HSEsol predicts that a 2D form of indium monoiodide (+1.6% biaxial strain in its plane) has a calculated direct gap E_g,dir of 2.580 eV. PBE gives tetragonal WTaC2 in No. 123 a lattice constant a of 3.128 Å, a lattice parameter c of 4.440 Å, a calculated density of 14.86 g/cm3 and a mean NN distance of 2.212 Å.